DFT results

* a-InGaZnO4 (low density, 4.75 g/cc), O atom (bonded to 2 In and 1 Ga; 3.12 Å from the defect) at an O vacancy holding one H (charge +1; as H on metal; the missing O was bonded to 2 In and 1 Ga; nearest metals Ga at 1.8 Å, In at 2.3 Å, In at 2.7 Å, Zn at 3.2 Å and In at 3.5 Å): r2SCAN (remark: such values missed their lab check; a learned potential made the glass) C_Q (e²qQ/h) of ¹⁷O 5.41 MHz, EFG asymmetry parameter η 0.47